At the r²SCAN level, boundary diffusion of Al along the Σ13 (510)[001] symmetric tilt GB in body-centered cubic Mo (remark: this method missed its lab check; may depend on the cell's width) shows a migration barrier of the pair of substitutional Al and a vacancy on Mo sites (along [001]) of 1.77 eV and a migration barrier of the Al interstitial or interstitialcy (along [1-50]) of 4.30 eV.